DFT results

## (001)-oriented FePd7 surface in I4/mmm
r²SCAN results
surface energy per unit area: 1.70 J/m²

## (010)-oriented GaV3O8 surface in Cm
r2SCAN+U+rVV10 results
surface energy per unit area: 0.99 J/m²

## (100)-oriented Tm3Pt2Ga9 surface in Immm
r²SCAN results
surface energy per unit area: 1.28 J/m²

## (331)-oriented NiCuBe2 surface in Fm-3m, spin-unpolarized
r²SCAN results
surface energy per unit area: 2.32 J/m²

## (10-14)-oriented Ho2ScHfB8 surface in P6/mmm
r²SCAN results
surface energy per unit area: 2.34 J/m²

## (110)-oriented Zr2Se surface in Pnnm
r²SCAN results
surface energy per unit area: 1.38 J/m²

## (100)-oriented Na5Mg10In4GaTe20 surface in Pmn2_1
r2SCAN+rVV10 results
surface energy per unit area: 0.39 J/m²

## (001)-oriented Rb2MoS4 surface in Pnma
r2SCAN+rVV10 results
surface energy per unit area: 0.21 J/m²

## (310)-oriented Tl2TiO3 surface in P2_1/m
r²SCAN results
surface energy per unit area: 0.24 J/m²

## Zr6Ga2C in P21/c, (100) surface
r²SCAN results
surface energy per unit area: 1.63 J/m²

## (131)-oriented Ta5NbC6 surface in C2/m
r²SCAN results
surface energy per unit area: 1.69 J/m²

## (201)-oriented SrSO4 surface in Cmcm
r²SCAN results
surface energy per unit area: 0.49 J/m²

## (101)-oriented Cu2RuSiSe4 surface in I-42m
r²SCAN results
remark: perhaps lowered by a distortion
surface energy per unit area: 0.33 J/m²

## (213)-oriented La2CdSe4 surface in I-42d
r2SCAN+rVV10 results
remark: perhaps lowered by a distortion
surface energy per unit area: 0.65 J/m²

## W4BeB4 in Amm2, (311) surface
r²SCAN results
surface energy per unit area: 2.71 J/m²

## (110)-oriented Lu3Mg2GaHf2O12 surface in I4_1/acd
r²SCAN results
surface energy per unit area: 1.94 J/m²